First-principles data

- unfunctionalized NiAl(110), ordered monolayer of the alcohol C12H26O (R-OH → RO* + ½ H2, R = dodecyl), 3.46 molecules/nm², 2 per cell: rev-vdW-DF2 (remark: this kind of calculation missed its lab check; such changes were mostly too negative) ΔΦ -1.80 eV